DFT results

With LDA, we obtain for a W atom occupying a Zr lattice site in ZrO2 (P42/nmc) (on 1 of 8 sublattice sites) a total magnetic moment per cell of 2 Bohr magnetons and a max. atomic spin moment ms of 1.331 Bohr magnetons. Calculations on a thin (100)-oriented layer of IrZn8 (approx. thickness: 8 Å, orientation: {110} (parent cubic basis), substitution: Ag for outermost Zn) with PBEsol yield a mean nearest-neighbour (NN) spacing of 2.598 Å, a thickness excluding van der Waals radii of 6.963 Å and a distance from a substituted site to the nearest host atom in the film of 2.606 Å. Calculations on Ag25Ge2 (R-3m) (dopants far apart) with GFN1-xTB (tight binding) (remark: doubtful: the run may have ended in a false, metastable or unconverged electronic or spin state) yield a pair interaction energy E_int (negative values indicate attraction) of -4.808 eV. With SCAN+rVV10, we obtain for LaPdBi2 (P4/nmm) a DOS within ~0.2 eV of EF of 0.611 states/eV per atom. With r²SCAN, we obtain for a HfGeO4(1 0 0) slab (P-421m) (11.6 Å slab) an E_vac − E_VBM of 7.76 eV. With HSE06, we obtain for the neutral Nb vacancy (next to 6 Mo and 2 Nb) in Nb3WMo2 (Cmmm) (24-atom supercell, elemental reference states) (remark: doubtful: it includes the strain energy of another functional's geometry) a formation energy of 4.67 eV. Calculations on the neutral N self-interstitial in Y8NSe3S3 (R-3m) (calculated in a cell of 30 atoms) with r²SCAN yield a displacement d_max of the most displaced host atom of 0.567 Å. With r²SCAN, we obtain for a neutral Zr vacancy in Mg3Zr (P63/mmc) (24-atom cell) a DOS within ~0.4 eV of EF of 0.674 states/eV per atom. With PBEsol, we obtain for a neutral Cr vacancy in MgFeCr3AlO8 (R3m) (28-atom cell) (remark: not the ground state) a DOS within ~0.4 eV of EF of 0.477 states/eV per atom, a spin polarization P close to the Fermi level of 17.13 %, a total magnetic moment per cell of 22.7 Bohr magnetons and a max. atomic spin moment ms of 3.570 Bohr magnetons. Calculations on a Sc2GeTe4(0 0 1) slab (P-1) (19.2 Å slab) with OFR2 yield an E_vac − E_VBM of 4.89 eV. Calculations on a Fe atom occupying a Co lattice site (site 1 of 4) in V2MnCo9 (P4/mmm) (5.56% Fe-doped) with PBEsol (remark: doubtful) yield a DOS within ~0.4 eV of EF of 1.158 states/eV per atom, a spin polarization P close to the Fermi level of 21.53 %, a total magnetic moment per cell of 0.524 Bohr magnetons and a max. atomic spin moment ms of 1.913 Bohr magnetons. Calculations on a neutral N vacancy (site 1 of 3) in Hf3CN2 (P4/mmm) (48-atom cell) with PBEsol yield a DOS within ~0.4 eV of EF of 0.256 states/eV per atom.